Computed values

Compound; Space group; Case; Theory; Surface energy [J/m2]
beta-RuP4; P-1; (11-2) surface; r2SCAN meta-GGA; 1.20
Na₄C₃N₄ (001); I4̄2d; -; r2SCAN meta-GGA; 0.16
AlCrB₂O₆ (101̄4); R3̄; -; r2SCAN meta-GGA; 1.13
Ag₅Ti₂B₂ (0001); P3̄m1; -; r2SCAN meta-GGA; 0.85
RbBa2HfO4F; I4/mcm; (101) surface; r2SCAN meta-GGA; 0.58
Cd₃Tl₂Te₄ (123); Ibam; -; r2SCAN meta-GGA; 0.22
NbBa₂TlO₆ (022̄1); R3̄; -; r2SCAN meta-GGA; 1.01
LaPdSi3; I4mm; (101) surface; r2SCAN meta-GGA; 1.23
AlHgCsSe₃ (111); C2/c; -; r2SCAN meta-GGA; 0.14
CdMgS₂ (022̄1); R3m; -; r²SCAN+rVV10; 0.73
GdFeNi2Cu2; Cmmm; (010) surface; r2SCAN meta-GGA; 1.76
Zn₄Cu₁₁GeSe₁₆ (112̄0); R3m; -; r2SCAN meta-GGA; 0.43